Simulation summary

LaPt4Ga2Al [R-3m] by r²SCAN => CIELAB lightness 83, CIE a* -1, CIELAB b* 12, C* value in CIELAB color space 12
SbAtBr2 [C2/m, no. 12] by r2SCAN+rVV10 => energy above the convex hull 24 meV per atom, ρ_calc 5.45 g/cm³, formation energy per atom including spin-orbit coupling -0.469 eV per atom